Calculated properties

With PBEsol ΔSCF on r2SCAN+rVV10 geometries, we obtain for a Se atom (in HSe; bonded to H, and to Ge of the surface) of reacted H2Se (split into HSe (on Ge) and H (on Ge)) on adsorbate-free Ge(100) with buckled Ge-Ge dimers in a p(2×2) arrangement (coverage = 0.78/nm2) (remark: not checked against measurements; other products may be lower) a core-level Se 3d5/2 binding-energy shift (relative to Se bonded to 2 H in gaseous H2Se) of -3.42 eV.